Simulation summary

According to r²SCAN+rVV10, SrPdF4 in I4/mcm has a calculated widest gap near the Fermi level of 2.228 eV and a calculated gap between filled and empty levels of 1.684 eV.
According to SevenNet-0 (machine-learned potential), Al substituting for Zn in Gd2ZnO4 in C2/m (1 in 4) has a substitution energy of -2.80 eV.
At the hybrid DFT (HSE06) level, As substituting for Si in La2PdSi3 in P6/mmm (1 in 12) shows a density of states within about 0.4 eV of the Fermi level of 0.329 states/eV per atom.
At the PET-MAD-S 1.6 (machine-learned potential) level, N substituting for B in YIr3B2 in P6/mmm (1 in 12) shows a substitution energy of 2.04 eV.
At the PET-OMat-S (machine-learned potential) level, substitutional Sb on the As site (Sb_As) in Sc3AsS2 in P-3m1, No. 164 (1-in-4 replacement) shows a substitution energy of 1.38 eV.
According to DFT-PBEsol, a (100) slab of V3Rh7 (t_film ≈ 13 Å, surface ∥ parent {110}_cubic, outermost Rh → Co) (remark: doubtful) has a work function of 4.11 eV.
According to DFT-PBEsol, La2IrRhAu in Pm, No. 6 has a transverse speed of sound in a polycrystal of 1.432 km/s and an elastic Debye temperature of 170.7 K.
At the DFT (r2SCAN) level, substitutional Li on the Pd site (Li_Pd) in CaPd4Ge2 in P42/mnm, No. 136 (1-in-16 replacement) shows a substitution energy of 0.20 eV.
According to DFT (r2SCAN), substitutional Cr on the Ga site (Cr_Ga) in zincblende GaN in F-43m, No. 216 (3.7% Cr substitution) has a calculated widest gap near the Fermi level of 1.438 eV and a calculated gap between filled and empty levels of 0.000 eV. Experiment gives undoped GaN (zincblende, F-43m) a band gap of 3.3 eV (0 K).
According to DFT-PBEsol, Ti5Fe4Rh(110) surface in P4/mmm, No. 123 (6.2 Å thin film) has a work function of 4.56 eV.
According to DFT (LDA), the (110) surface of V2MoRu3 in P4/mmm (8.2 Å film) (remark: doubtful: it includes the strain energy of another functional's geometry) has a surface energy of 3.13 J/m².
According to hybrid DFT (HSE06), W5Mo4(100) surface in C2/m, No. 12 (14.1 Å thin film) has a calculated band gap of 0.00 eV.